Computed values

When a missing phosphorus atom in CdGa<sub>4</sub>P<sub>4</sub>S (space group R3m) (site 3a at 0 0 0.05) is calculated with r2SCAN with HSE06 band edges (remark: further charges may be stable), the emission width at 300 K (electron capture at charge +1) is 0.34 eV.
We ran r2SCAN with HSE06 band edges on nitrogen incorporated on the oxygen sublattice in barium peroxide (space group C2/c) and found that its emission width at 300 K (hole capture at charge -1) is 0.79 eV.